First-principles data

an N dangling bond (backed by three Ga) near the interface of SiO2 on the polar faces of GaN, 0.8 Å into the GaN from interface 2, the N face, (000-1), of GaN against SiO2, total charge 0, reaction: N-H + H′2 → N-H′ + HH′ by HISS (remark: one path at one site in one model; not checked against measurements) → initial state (IS) energy with the noninteracting neutral passivated defect and H2 gas molecule as the reference -0.01 eV, energy of the transition state with respect to a lone neutral passivated site and a free H2 molecule 2.45 eV, ΔE of the final state (reference: passivated site alone at q = 0 and free H2) -0.01 eV
(Ga2Al)≡N• dangling bond near the SiO2/polar Al0.25Ga0.75N interfaces, 0.8 Å into the Al0.25Ga0.75N from interface 2, the N face, (000-1), of Al0.25Ga0.75N against SiO2, total charge 0, reaction: N-H + H′2 → N-H′ + HH′ by r²SCAN (remark: one path at one site in one model; not checked against measurements) → initial state (IS) energy with the noninteracting neutral passivated defect and H2 gas molecule as the reference -0.03 eV, energy of the transition state with respect to a lone neutral passivated site and a free H2 molecule 2.14 eV, ΔE of the final state (reference: passivated site alone at q = 0 and free H2) -0.03 eV
gallium dangling bond back-bonded to three nitrogen atoms near the interface of HfO2 with the (0001) surface of GaN, 0.7 Å into the GaN from interface 1, the Ga face, (0001), of GaN against HfO2, total charge 0, reaction: Ga-H + H′2 → Ga-H′ + HH′ by HISS (remark: one path at one site in one model; not checked against measurements) → initial state (IS) energy with the noninteracting neutral passivated defect and H2 gas molecule as the reference 0.48 eV, energy of the transition state with respect to a lone neutral passivated site and a free H2 molecule 2.05 eV, ΔE of the final state (reference: passivated site alone at q = 0 and free H2) 0.48 eV
AsGaIn≡As• defect near the interface of Al2O3 on As-ended In0.5Ga0.5As(001), 1.4 Å into the In0.5Ga0.5As from interface 2, the lower As-terminated (001) face of In0.5Ga0.5As against Al2O3, total charge 0, reaction: As-H + H′2 → As-H′ + HH′ by HSE06 (remark: one path at one site in one model; an end point may not be fully relaxed; the path dips below its start; not checked against measurements) → initial state (IS) energy with the noninteracting neutral passivated defect and H2 gas molecule as the reference 0.21 eV